Calculated properties

According to binary-encounter-Bethe (BEB) theory on Hartree-Fock orbitals with an ωB97M-V threshold, gaseous Hf(SiH3)(NMe2)3 (name: tris(dimethylamido)(silyl)hafnium) (remark: not checked against measurements) has an electron collisional ionisation rate coefficient in a Maxwellian plasma with kT_e = 2 eV of 1.1e-15 m³/s, an electron collisional ionisation rate coefficient in a Maxwellian plasma with kT_e = 3 eV of 7.8e-15 m³/s, an electron collisional ionisation rate coefficient in a Maxwellian plasma with kT_e = 5 eV of 4.6e-14 m³/s and an electron collisional ionisation rate coefficient in a Maxwellian plasma with kT_e = 10 eV of 2.2e-13 m³/s.
At the binary-encounter-Bethe (BEB) theory on G0W0 levels//ωB97X-D3(BJ) level, gaseous WCl5 (name: tungsten pentachloride) (remark: not checked against measurements) shows an electron collisional ionisation rate coefficient in a Maxwellian plasma with kT_e = 2 eV of 4.6e-16 m³/s, an electron collisional ionisation rate coefficient in a Maxwellian plasma with kT_e = 3 eV of 4.2e-15 m³/s, an electron collisional ionisation rate coefficient in a Maxwellian plasma with kT_e = 5 eV of 2.9e-14 m³/s and an electron collisional ionisation rate coefficient in a Maxwellian plasma with kT_e = 10 eV of 1.6e-13 m³/s.
According to binary-encounter-Bethe (BEB) theory on G0W0 levels//ωB97X-D3(BJ), gaseous GeHMe3 (name: trimethylgermane) (remark: not checked against measurements) has an electron collisional ionisation rate coefficient in a Maxwellian plasma with kT_e = 2 eV of 2.8e-16 m³/s, an electron collisional ionisation rate coefficient in a Maxwellian plasma with kT_e = 3 eV of 2.6e-15 m³/s, an electron collisional ionisation rate coefficient in a Maxwellian plasma with kT_e = 5 eV of 1.8e-14 m³/s and an electron collisional ionisation rate coefficient in a Maxwellian plasma with kT_e = 10 eV of 9.8e-14 m³/s.
According to binary-encounter-Bethe (BEB) theory on G0W0 levels//ωB97X-D3(BJ), gaseous ScCl2(NHtBu) (name: (tert-butylamido)dichloroscandium) (remark: not checked against measurements) has an electron collisional ionisation rate coefficient in a Maxwellian plasma with kT_e = 2 eV of 5.1e-16 m³/s, an electron collisional ionisation rate coefficient in a Maxwellian plasma with kT_e = 3 eV of 4.7e-15 m³/s, an electron collisional ionisation rate coefficient in a Maxwellian plasma with kT_e = 5 eV of 3.2e-14 m³/s and an electron collisional ionisation rate coefficient in a Maxwellian plasma with kT_e = 10 eV of 1.7e-13 m³/s.
At the binary-encounter-Bethe (BEB) theory on G0W0 levels//ωB97X-D3(BJ) level, gaseous Rh(C5Me5) (name: (pentamethylcyclopentadienyl)rhodium) (remark: not checked against measurements) shows an electron collisional ionisation rate coefficient in a Maxwellian plasma with kT_e = 2 eV of 3.5e-15 m³/s, an electron collisional ionisation rate coefficient in a Maxwellian plasma with kT_e = 3 eV of 1.7e-14 m³/s, an electron collisional ionisation rate coefficient in a Maxwellian plasma with kT_e = 5 eV of 7.4e-14 m³/s and an electron collisional ionisation rate coefficient in a Maxwellian plasma with kT_e = 10 eV of 3e-13 m³/s.
According to binary-encounter-Bethe (BEB) theory on G0W0 levels//ωB97X-D3(BJ), gaseous WF3Cl3 (name: trichlorotrifluorotungsten) (remark: not checked against measurements) has an electron collisional ionisation rate coefficient in a Maxwellian plasma with kT_e = 2 eV of 1.7e-16 m³/s, an electron collisional ionisation rate coefficient in a Maxwellian plasma with kT_e = 3 eV of 1.9e-15 m³/s, an electron collisional ionisation rate coefficient in a Maxwellian plasma with kT_e = 5 eV of 1.6e-14 m³/s and an electron collisional ionisation rate coefficient in a Maxwellian plasma with kT_e = 10 eV of 9.9e-14 m³/s.
According to binary-encounter-Bethe (BEB) theory on G0W0 levels//ωB97X-D3(BJ), gaseous Ir(CO)(NH3) (name: ammine(carbonyl)iridium) (remark: not checked against measurements) has an electron collisional ionisation rate coefficient in a Maxwellian plasma with kT_e = 2 eV of 1.5e-15 m³/s, an electron collisional ionisation rate coefficient in a Maxwellian plasma with kT_e = 3 eV of 7.9e-15 m³/s, an electron collisional ionisation rate coefficient in a Maxwellian plasma with kT_e = 5 eV of 3.5e-14 m³/s and an electron collisional ionisation rate coefficient in a Maxwellian plasma with kT_e = 10 eV of 1.3e-13 m³/s.
According to binary-encounter-Bethe (BEB) theory on G0W0 levels//ωB97X-D3(BJ), gaseous W(CO)3 (name: tricarbonyltungsten) (remark: not checked against measurements) has an electron collisional ionisation rate coefficient in a Maxwellian plasma with kT_e = 2 eV of 1.1e-15 m³/s, an electron collisional ionisation rate coefficient in a Maxwellian plasma with kT_e = 3 eV of 6e-15 m³/s, an electron collisional ionisation rate coefficient in a Maxwellian plasma with kT_e = 5 eV of 2.9e-14 m³/s and an electron collisional ionisation rate coefficient in a Maxwellian plasma with kT_e = 10 eV of 1.2e-13 m³/s.
According to binary-encounter-Bethe (BEB) theory on G0W0 levels//ωB97X-D3(BJ), gaseous Sn(allyl)2 (name: bis(allyl)tin) (remark: not checked against measurements) has an electron collisional ionisation rate coefficient in a Maxwellian plasma with kT_e = 2 eV of 1.3e-15 m³/s, an electron collisional ionisation rate coefficient in a Maxwellian plasma with kT_e = 3 eV of 7.7e-15 m³/s, an electron collisional ionisation rate coefficient in a Maxwellian plasma with kT_e = 5 eV of 4e-14 m³/s and an electron collisional ionisation rate coefficient in a Maxwellian plasma with kT_e = 10 eV of 1.7e-13 m³/s.
At the binary-encounter-Bethe (BEB) theory on G0W0 levels//ωB97X-D3(BJ) level, gaseous InMe(OEt) (name: ethoxo(methyl)indium) (remark: not checked against measurements) shows an electron collisional ionisation rate coefficient in a Maxwellian plasma with kT_e = 2 eV of 6.5e-16 m³/s, an electron collisional ionisation rate coefficient in a Maxwellian plasma with kT_e = 3 eV of 4.2e-15 m³/s, an electron collisional ionisation rate coefficient in a Maxwellian plasma with kT_e = 5 eV of 2.4e-14 m³/s and an electron collisional ionisation rate coefficient in a Maxwellian plasma with kT_e = 10 eV of 1.1e-13 m³/s.
At the binary-encounter-Bethe (BEB) theory on G0W0 levels//ωB97X-D3(BJ) level, gaseous GeH3(CF3) (name: (trifluoromethyl)germane) (remark: not checked against measurements) shows an electron collisional ionisation rate coefficient in a Maxwellian plasma with kT_e = 2 eV of 6.7e-17 m³/s, an electron collisional ionisation rate coefficient in a Maxwellian plasma with kT_e = 3 eV of 8.3e-16 m³/s, an electron collisional ionisation rate coefficient in a Maxwellian plasma with kT_e = 5 eV of 7.4e-15 m³/s and an electron collisional ionisation rate coefficient in a Maxwellian plasma with kT_e = 10 eV of 4.9e-14 m³/s.
According to binary-encounter-Bethe (BEB) theory on G0W0 levels//ωB97X-D3(BJ), gaseous Nb(SH)4 (name: tetrakis(sulfanyl)niobium) (remark: not checked against measurements) has an electron collisional ionisation rate coefficient in a Maxwellian plasma with kT_e = 2 eV of 1e-15 m³/s, an electron collisional ionisation rate coefficient in a Maxwellian plasma with kT_e = 3 eV of 7.3e-15 m³/s, an electron collisional ionisation rate coefficient in a Maxwellian plasma with kT_e = 5 eV of 4.2e-14 m³/s and an electron collisional ionisation rate coefficient in a Maxwellian plasma with kT_e = 10 eV of 1.9e-13 m³/s.
According to binary-encounter-Bethe (BEB) theory on G0W0 levels//ωB97X-D3(BJ), gaseous NI2 (name: nitrogen diiodide) (remark: not checked against measurements) has an electron collisional ionisation rate coefficient in a Maxwellian plasma with kT_e = 2 eV of 6.5e-16 m³/s, an electron collisional ionisation rate coefficient in a Maxwellian plasma with kT_e = 3 eV of 4.6e-15 m³/s, an electron collisional ionisation rate coefficient in a Maxwellian plasma with kT_e = 5 eV of 2.5e-14 m³/s and an electron collisional ionisation rate coefficient in a Maxwellian plasma with kT_e = 10 eV of 1.1e-13 m³/s.
At the binary-encounter-Bethe (BEB) theory on G0W0 levels//ωB97X-D3(BJ) level, gaseous MoO(NH2)2 (name: diamidooxomolybdenum) (remark: not checked against measurements; a ground state's spin is unsure) shows an electron collisional ionisation rate coefficient in a Maxwellian plasma with kT_e = 2 eV of 9.6e-16 m³/s, an electron collisional ionisation rate coefficient in a Maxwellian plasma with kT_e = 3 eV of 5e-15 m³/s, an electron collisional ionisation rate coefficient in a Maxwellian plasma with kT_e = 5 eV of 2.4e-14 m³/s and an electron collisional ionisation rate coefficient in a Maxwellian plasma with kT_e = 10 eV of 1e-13 m³/s.
According to binary-encounter-Bethe (BEB) theory on G0W0 levels//ωB97X-D3(BJ), gaseous GeEtCl2 (name: dichloro(ethyl)germanium) (remark: not checked against measurements) has an electron collisional ionisation rate coefficient in a Maxwellian plasma with kT_e = 2 eV of 4e-16 m³/s, an electron collisional ionisation rate coefficient in a Maxwellian plasma with kT_e = 3 eV of 3.4e-15 m³/s, an electron collisional ionisation rate coefficient in a Maxwellian plasma with kT_e = 5 eV of 2.3e-14 m³/s and an electron collisional ionisation rate coefficient in a Maxwellian plasma with kT_e = 10 eV of 1.2e-13 m³/s.
According to binary-encounter-Bethe (BEB) theory on G0W0 levels//ωB97X-D3(BJ), gaseous AlH(OiPr) (name: hydrido(isopropoxo)aluminium) (remark: not checked against measurements) has an electron collisional ionisation rate coefficient in a Maxwellian plasma with kT_e = 2 eV of 5.4e-16 m³/s, an electron collisional ionisation rate coefficient in a Maxwellian plasma with kT_e = 3 eV of 3.6e-15 m³/s, an electron collisional ionisation rate coefficient in a Maxwellian plasma with kT_e = 5 eV of 2.1e-14 m³/s and an electron collisional ionisation rate coefficient in a Maxwellian plasma with kT_e = 10 eV of 1e-13 m³/s.
At the binary-encounter-Bethe (BEB) theory on G0W0 levels//ωB97X-D3(BJ) level, gaseous TeCl(OSiMe3) (name: chloro(trimethylsiloxo)tellurium) (remark: not checked against measurements) shows an electron collisional ionisation rate coefficient in a Maxwellian plasma with kT_e = 2 eV of 8.3e-16 m³/s, an electron collisional ionisation rate coefficient in a Maxwellian plasma with kT_e = 3 eV of 5.8e-15 m³/s, an electron collisional ionisation rate coefficient in a Maxwellian plasma with kT_e = 5 eV of 3.5e-14 m³/s and an electron collisional ionisation rate coefficient in a Maxwellian plasma with kT_e = 10 eV of 1.7e-13 m³/s.
At the binary-encounter-Bethe (BEB) theory on G0W0 levels//ωB97X-D3(BJ) level, gaseous Ir(C5Me5)(cod) (name: (1,5-cyclooctadiene)(pentamethylcyclopentadienyl)iridium) (remark: not checked against measurements) shows an electron collisional ionisation rate coefficient in a Maxwellian plasma with kT_e = 2 eV of 3.5e-15 m³/s, an electron collisional ionisation rate coefficient in a Maxwellian plasma with kT_e = 3 eV of 2e-14 m³/s, an electron collisional ionisation rate coefficient in a Maxwellian plasma with kT_e = 5 eV of 1e-13 m³/s and an electron collisional ionisation rate coefficient in a Maxwellian plasma with kT_e = 10 eV of 4.6e-13 m³/s.
According to binary-encounter-Bethe (BEB) theory on G0W0 levels//ωB97X-D3(BJ), gaseous AlCl3(CO) (name: carbonyltrichloroaluminium) (remark: not checked against measurements) has an electron collisional ionisation rate coefficient in a Maxwellian plasma with kT_e = 2 eV of 2.3e-16 m³/s, an electron collisional ionisation rate coefficient in a Maxwellian plasma with kT_e = 3 eV of 2.4e-15 m³/s, an electron collisional ionisation rate coefficient in a Maxwellian plasma with kT_e = 5 eV of 1.8e-14 m³/s and an electron collisional ionisation rate coefficient in a Maxwellian plasma with kT_e = 10 eV of 1e-13 m³/s.
At the binary-encounter-Bethe (BEB) theory on G0W0 levels//ωB97X-D3(BJ) level, gaseous SiH2FI (name: fluoroiodosilane) (remark: not checked against measurements) shows an electron collisional ionisation rate coefficient in a Maxwellian plasma with kT_e = 2 eV of 3.1e-16 m³/s, an electron collisional ionisation rate coefficient in a Maxwellian plasma with kT_e = 3 eV of 2.5e-15 m³/s, an electron collisional ionisation rate coefficient in a Maxwellian plasma with kT_e = 5 eV of 1.6e-14 m³/s and an electron collisional ionisation rate coefficient in a Maxwellian plasma with kT_e = 10 eV of 7.5e-14 m³/s.
At the binary-encounter-Bethe (BEB) theory on Hartree-Fock orbitals with an ωB97M-V threshold level, gaseous HNO3 (name: nitric acid) (remark: not checked against measurements) shows an electron collisional ionisation rate coefficient in a Maxwellian plasma with kT_e = 2 eV of 2.7e-17 m³/s.
According to binary-encounter-Bethe (BEB) theory on G0W0 levels//ωB97X-D3(BJ), gaseous Pt(CO)2(PMe3) (name: dicarbonyl(trimethylphosphine)platinum) (remark: not checked against measurements) has an electron collisional ionisation rate coefficient in a Maxwellian plasma with kT_e = 2 eV of 1.3e-15 m³/s, an electron collisional ionisation rate coefficient in a Maxwellian plasma with kT_e = 3 eV of 7.8e-15 m³/s, an electron collisional ionisation rate coefficient in a Maxwellian plasma with kT_e = 5 eV of 4.2e-14 m³/s and an electron collisional ionisation rate coefficient in a Maxwellian plasma with kT_e = 10 eV of 2e-13 m³/s.
At the binary-encounter-Bethe (BEB) theory on G0W0 levels//ωB97X-D3(BJ) level, gaseous AlH(SiMe3) (name: hydrido(trimethylsilyl)aluminium) (remark: not checked against measurements) shows an electron collisional ionisation rate coefficient in a Maxwellian plasma with kT_e = 2 eV of 1.2e-15 m³/s, an electron collisional ionisation rate coefficient in a Maxwellian plasma with kT_e = 3 eV of 6.8e-15 m³/s, an electron collisional ionisation rate coefficient in a Maxwellian plasma with kT_e = 5 eV of 3.5e-14 m³/s and an electron collisional ionisation rate coefficient in a Maxwellian plasma with kT_e = 10 eV of 1.5e-13 m³/s.